Task: estimate the BEEF-vdW result for the (100) orthorhombic ordered In₀.₂Ga₀.₈As₀.₂Sb₀.₈ surface in Imm2, orthorhombic (6.5 Å thick film).
Answer: ionization potential 4.9 eV